First-principles data

| compound | symmetry | system | theory | result | experimental value |
|---|---|---|---|---|---|
| In₂Al₃N₃Sb₂ | Cm | - | PET-OMAD-S (machine-learned potential) | minimum optical phonon frequency ω_min at the Γ point (imaginary modes negative) 58.09 cm-1 | - |
| orthorhombic potassium niobate | - | shear strain of +2.25% between the [100] and [010] directions | DFT-PBEsol | minimum optical phonon frequency ω_min at the Γ point (imaginary modes negative) -50.05 cm-1; mean clamped-ion dielectric constant 5.582; n_∞ (orientational average) 2.363 | unstrained KNbO3 (Amm2): electronic permittivity = 4.5 (single crystal, at 1060 nm, square of refractive index at 1.06 um), refractive index = 2.3 |
| Ca₂SrF₆ | I4/mmm | (001)-plane biaxial strain: -1% | DFT-PBE | minimum optical phonon frequency ω_min at the Γ point (imaginary modes negative) 97.92 cm-1; mean clamped-ion dielectric constant 2.263; n_∞ (orientational average) 1.504; birefringence (n_e − n_o) 0.008 | - |
| NaLaO₂ | R3̄m | - | PET-OMAD-S (machine-learned potential) | minimum optical phonon frequency ω_min at the Γ point (imaginary modes negative) -123.7 cm-1 | - |
| AuInSb₂ | P4̄m2 | - | MACE-MPA-0 (machine-learned potential) | minimum optical phonon frequency ω_min at the Γ point (imaginary modes negative) 31.56 cm-1 | - |
| WSe3 | Pm-3m | - | PET-OMAD-S (machine-learned potential) | minimum optical phonon frequency ω_min at the Γ point (imaginary modes negative) -31.37 cm-1 | - |
| ordered Cs₀.₅Na₀.₅Cl | Cmcm | - | PET-MAD-S 1.6 (machine-learned potential) | minimum optical phonon frequency ω_min at the Γ point (imaginary modes negative) 36.94 cm-1 | - |
| PdSnS₂ | Imma | - | SevenNet-0 (machine-learned potential) | minimum optical phonon frequency ω_min at the Γ point (imaginary modes negative) 36.76 cm-1 | - |